[HSE06] ZrHfO4 (space group No. 7), N–Ta defect pair (N_{O}–Ta_{Hf}), ordered phase of the alloy, minimum-energy defect configuration at each q (remark: not checked against measurements): ΔE_form at ε_vol = -1.5% (hydrostatic), q = -2, EF at VBM = 100 meV, ΔE_form at ε_vol = +1.5% (hydrostatic), q = -2, EF at VBM = -93 meV, formation energy at -2% (001) biaxial strain relative to the unstrained crystal, charge state -2, Fermi level at the valence band maximum = 17 meV, formation energy at +2% (001) biaxial strain relative to the unstrained crystal, charge state -2, Fermi level at the valence band maximum = -131 meV, ΔEf (q = -2, EF = E_VBM) at -1% strain under uniaxial stress along [100] = -24 meV, ΔEf (q = -2, EF = E_VBM) at +1% strain under uniaxial stress along [100] = 18 meV
[HSE06] diamond cubic Si, Sb–Te defect pair (Sb_{Si}–Te_{Si}), charge-state-specific ground-state geometry: change in defect formation energy at -1.5% volumetric strain under hydrostatic deformation, charge state 0 = 199 meV, change in defect formation energy at +1.5% volumetric strain under hydrostatic deformation, charge state 0 = -197 meV, change in defect formation energy at -2% biaxial strain in the (001) plane, most favorable orientation, charge state 0 = 266 meV, formation enthalpy change of the defect in charge state 0 with uniaxial loading along [110] to -1% strain, preferred orientation = 51 meV, formation enthalpy change of the defect in charge state 0 with uniaxial loading along [110] to +1% strain, preferred orientation = -103 meV